DFT results

Calculations on orthorhombic Sn3Si3N8 (Imm2) with DFT-PBEsol yield a hole effective mass (harmonic mean over directions) of 0.744 m_e, a Hill shear modulus of 125.3 GPa, a Young's modulus (Voigt–Reuss–Hill average) of 316.8 GPa, a highest Gamma-point phonon wavenumber of the calculated cell of 880.9 cm-1, an isotropic Poisson ratio (VRH) of 0.264 and a H_V (empirical estimate) of 18.92 GPa. Calculations on a (100)-oriented surface of orthorhombic MgHgSe2 (Pna2_1) (slab thickness = 3.7 Å) with hybrid DFT (HSE06) yield a surface energy γ of 0.23 J/m^2. Calculations on a neutral Mn-site vacancy (V_Mn) (14-fold site) in cubic Mn4C (Pm-3m) (calculated in a cell of 40 atoms) with DFT (r2SCAN) yield a density of states within about 0.4 eV of the Fermi energy of 0.747 states/eV per atom and a degree of spin polarisation around E_F of -29.19 %. With DFT (r2SCAN), we obtain for a neutral Co-site vacancy (V_Co) in tetragonal CoAl3 (P4_2/mnm) (calculated in a cell of 32 atoms) a density of states within about 0.4 eV of the Fermi energy of 0.281 states/eV per atom. With DFT (r2SCAN), we obtain for a Cd atom occupying a Zr lattice site (Cd_Zr) in ferroelectric orthorhombic ZrO2 (Cd doping level: 25%) a unit cell dimension a of 5.241 Å, a b of 5.196 Å, a lattice constant c of 5.248 Å, a ⟨d⟩ from the doped site to its 7 NNs of 2.328 Å and a relative change in volume per atom of 4.498 %. With DFT (r2SCAN), we obtain for a (10-10)-oriented film of Cu2Al (~11 Å thick ({211} of the parent cubic lattice), outermost Al replaced by In) a calculated energy gap of 0.00 eV. With r2SCAN+SOC, we obtain for the (110) surface of InGaSb2 (Pmc21) (15.4 Å film) (remark: doubtful: it includes the strain energy of another functional's geometry) a surface energy γ of 0.44 J/m^2. With DFT (r2SCAN), we obtain for Pb substituting for Si in Sr5Ge2Si (I4/mcm) (1 in 4) a density of states within about 0.4 eV of the Fermi energy of 0.420 states/eV per atom.